Calculated properties

rev-vdW-DF2 gives Ru(acac)2(CO)2 adsorbed on Ru(10-15) precovered with 5.9 NH per nm² (1.69 nm² cell, acac: acetylacetonate) (remark: the search may have missed a lower arrangement of the layer) a shortest adsorbate-surface Ru-Ru bond length of 2.68 Å, a shortest C–Ru bond length between adsorbate and surface of 1.98 Å, a shortest O–Ru bond length between adsorbate and surface of 2.17 Å, a r_max(C–C), adsorbate-internal bonds of 1.51 Å, a longest intra-adsorbate Ru-O bond length of 2.11 Å and a longest intra-adsorbate C-O bond length of 1.30 Å.